{"formula": "O interstitial at the 48.9° asymmetric Σ51 (1 -4 0)/(-10 -2 7) grain boundary in bcc Mo", "case": "site ranked 3 of 121 from the most stable by a learned potential, 0.81 solute atoms per nm²", "xc": "LAK + Landauer transport", "remark": "the same calculation in r2SCAN missed its lab check on pure metals' clean boundaries; the solute changed the boundary's structure", "change in specific resistance relative to the clean grain boundary [fΩ m²]": 0.080, "ASR (area-specific resistance) [fΩ m²]": 1.15, "average probability that an electron coming from the (1 -4 0) grain is reflected [%]": 58.2, "average probability that an electron coming from the (-10 -2 7) grain is reflected [%]": 56.2, "areal Landauer conductance [×10¹⁵ S/m²]": 0.4996}
{"formula": "C at the Σ5 (310)[001] symmetric tilt grain boundary in fcc Cu", "case": "interstitial, 2.47 solute atoms per nm²", "xc": "PBEsol + Landauer transport", "remark": "the same calculation in r2SCAN missed its lab check on pure metals' clean boundaries", "change in specific resistance relative to the clean grain boundary [fΩ m²]": 0.328, "ASR (area-specific resistance) [fΩ m²]": 0.479, "average electron reflection coefficient [%]": 35.5, "areal Landauer conductance [×10¹⁵ S/m²]": 0.7399}
{"formula": "interstitial oxygen at an asymmetric 70° grain boundary in hexagonal close-packed ruthenium, boundary planes (10 -6 -4 1)/(8 -6 -2 -9)", "case": "site ranked 11 of 137 from the most stable by a learned potential, 0.99 solute atoms per nm²", "xc": "LAK + Landauer transport", "remark": "the same calculation in r2SCAN missed its lab check on pure metals' clean boundaries", "change in specific resistance relative to the clean grain boundary [fΩ m²]": 0.072, "ASR (area-specific resistance) [fΩ m²]": 0.837, "average probability that an electron coming from the (10 -6 -4 1) grain is reflected [%]": 54.2, "average probability that an electron coming from the (8 -6 -2 -9) grain is reflected [%]": 59.7, "areal Landauer conductance [×10¹⁵ S/m²]": 0.6801}